Within r2SCAN meta-GGA, a (010) slab of ordered W₀.₅Mo₀.₅Ge₀.₅Si₁.₅ (Amm2) (4.6 Å film) is found to have an average DOS within approximately ±0.2 eV of the Fermi level of 0.605 states/eV per atom.